At the r2SCAN level, Ge on Ni's site in amorphous Ni50Zr50 (mean over sites) (remark: a learned potential made the glass) shows a net atomic charge of Ge from Bader analysis of -1.65 e, a Bader volume of Ge of 22.8 Å3, a magnetic moment on Ge of 0 Bohr magnetons and a first-neighbour distance of the Ge atom of 2.55 Å. According to r2SCAN on r2SCAN+rVV10 geometries, a surface Ge atom (bonded to H and 3 Ge; 0.7 Å below the adsorbate-free surface's top heavy atom) beside intact adsorbed SiH3(NiPr2) on Ge(100)-p(2×2) (clean, buckled dimers) (adsorbed at an areal density of 0.78/nm²) has a ground-state partial charge on Ge from Bader analysis of 0.12 e and a Bader charge on Ge in the core-hole state, including the charge of the hole of -0.12 e. According to r2SCAN, one added atom of germanium in NiSi2 (nickel disilicide) (Fm-3m) (in a Si site, the original Si pushed off it) has a q_Bader(Ge) of 0.00 e, a magnetic moment on the Ge atom of 0 Bohr magnetons, a relaxation volume of 29.9 Å3, a d_min(Ge-Ni) of 2.37 Å and a d_min(Ge-Si) of 2.39 Å. At the r2SCAN level, the Be–Ge complex (Be_Al–Ge_Al) in AlN (aluminum nitride) (charge 0, atom: Ge with 4 N at 1.86 to 1.89 Å, part of the defect) shows a ground-state q_Bader(Ge) of 2.02 e. According to r2SCAN, the P–vacancy complex (P_Ge–V_O) in hexagonal germania (charge -1, atom: Ge with 3 O at 1.77 to 1.79 Å and 1 Ge at 2.48 Å, 1.4 Å from the defect) (remark: the vacancy's electrons may be shared out unevenly) has a ground-state q_Bader(Ge) of 1.90 e and a Δq_Bader(Ge) relative to the pristine bulk of -0.62 e. According to r2SCAN, diffusion of interstitial Ge in ZrB2 (zirconium diboride) (P6/mmm) has a QTAIM (Bader) net atomic charge of Ge at the saddle point of -0.24 e, a magnetic moment of Ge at the transition state of 0 Bohr magnetons, a saddle-point relaxation volume of 26.4 Å3 and a d_min(Ge-B) at the TS of 1.79 Å. According to r2SCAN, an extra Ge atom in amorphous ZrO2 (charge +2, mean over cells' lowest sites) (remark: a learned potential made the glass) has a net atomic charge of Ge from Bader analysis of 1.38 e and a total spin magnetic moment of 0.0 Bohr magnetons. At the r2SCAN level, an extra Ge atom in amorphous Cu50Zr50 (relaxed from the largest voids, mean over sites) (remark: a learned potential made the glass) shows a Bader charge of Ge at its equilibrium site of -1.36 e, a Bader volume of Ge at rest of 21.5 Å3, a magnetic moment of Ge at rest of 0 Bohr magnetons and a nearest-neighbor distance of Ge in the relaxed structure of 2.50 Å. According to r2SCAN, Ge migration by the vacancy mechanism in RuAl (Pm-3m) (starting from Ge on Ru's site and a vacancy of Ru, whose lowest pair has Ge moved to Al's site) has a Bader charge on Ge in the most stable configuration of 0.08 e, a local magnetic moment on Ge in the most stable configuration of 0 Bohr magnetons, a ΔV_rel (ground state) of 2.7 Å3, a d_min(Ge-Ru) in the lowest-energy configuration of 2.46 Å and a d_min(Ge-Al) in the lowest-energy configuration of 2.83 Å. At the r2SCAN level, a single interstitial Ge atom in a-Ru50Zr50 (relaxed from the largest voids, site-averaged) (remark: a learned potential made the glass) shows a Bader charge of Ge at its equilibrium site of -0.86 e, a Bader volume of Ge at rest of 18.9 Å3, a magnetic moment of Ge at rest of 0 Bohr magnetons and a nearest-neighbor distance of Ge in the relaxed structure of 2.48 Å. At the r2SCAN level, substitutional Ge on the Nb site (Ge_Nb) in Nb4N3 (I4/mmm) (energetically preferred site among the inequivalent ones) shows a q_Bader(Ge) of -0.54 e, a magnetic moment on the Ge atom of 0 Bohr magnetons, a relaxation volume of 5.7 Å3, a d_min(Ge-Nb) of 2.44 Å and a d_min(Ge-N) of 2.77 Å.